Q: What does r2SCAN meta-GGA give for the (10-14) surface of BaSn(BO3)2 in R-3?
A: The IP is 6.01 eV.